| Crystal | Space group | Method | Result |
|---|---|---|---|
| Sr3Pt3Si | C2/m, monoclinic | r2SCAN meta-GGA | hyperbolic bandwidth 0.00 eV; chroma in the L*a*b* color space 4; L* value 69; CIE a* 4; CIELAB yellow-blue coordinate b* -2; minimum ħω_p over polarizations 1.64 eV |
| La3ZnSi3 | Cmcm, orthorhombic | r2SCAN meta-GGA | hyperbolic bandwidth 0.00 eV; chroma in the L*a*b* color space 1; L* value 76.8; CIE a* 0.00; CIELAB yellow-blue coordinate b* 1; minimum ħω_p over polarizations 1.58 eV |
| Zr6Cu7Zn16 | Fm-3m, cubic | r2SCAN meta-GGA | hyperbolic bandwidth 0.00 eV; chroma in the L*a*b* color space 7; L* value 80.3; CIE a* -3; CIELAB yellow-blue coordinate b* 7; minimum ħω_p over polarizations 2.46 eV |
| L12 TiRh3 | - | r2SCAN meta-GGA | hyperbolic bandwidth 0.00 eV; chroma in the L*a*b* color space 6; L* value 84; CIE a* 4; CIELAB yellow-blue coordinate b* -5; minimum ħω_p over polarizations 6.18 eV |
| fluorite-type CoSi2 | Fm-3m, cubic | r2SCAN meta-GGA | hyperbolic bandwidth 0.00 eV; chroma in the L*a*b* color space 13; L* value 56.5; CIE a* 3; CIELAB yellow-blue coordinate b* -13; minimum ħω_p over polarizations 6.55 eV |
| NiAs-type NiBi | P63/mmc | r2SCAN meta-GGA | hyperbolic bandwidth 0.00 eV; chroma in the L*a*b* color space 5; L* value 78.4; CIE a* 5; CIELAB yellow-blue coordinate b* -1; minimum ħω_p over polarizations 5.87 eV |
| Sb4PSe7 | P-3m1, trigonal | r2SCAN meta-GGA | hyperbolic bandwidth 0.00 eV; chroma in the L*a*b* color space 3; L* value 86; CIE a* -2; CIELAB yellow-blue coordinate b* 1; minimum ħω_p over polarizations 1.43 eV |
| Hg4Te3Se | P-4m2, tetragonal | r²SCAN+rVV10 | hyperbolic bandwidth 0.00 eV; chroma in the L*a*b* color space 4; L* value 67; CIE a* 1; CIELAB yellow-blue coordinate b* 4; solar-weighted absorptance of a planar surface 65 % |